First-principles data

the Sc4BiS2 (100) surface (Cmcm, #63) (top layer Sc4BiS2, then Sc4BiS2) was studied in r2SCAN, where its outer atoms move out from slab middle (Sc) equals -0.23 Å, its outer atoms move out from slab middle (Bi) equals 0.31 Å and its outer atoms move out from slab middle (S) equals -0.03 Å.
the Cu2HgSiTeS3 (010) surface (Cm, #8) (top layer CuS, then HgSiTeS) was studied in r2SCAN, where its outer atoms move out from slab middle (S) equals 0.11 Å and its outer atoms move out from slab middle (Cu) equals -0.72 Å.